Task: estimate the DFT (r2SCAN) result for a (104) slab of Zn2Cu3Fe3 (space group #123).
Answer: work function 4.71 eV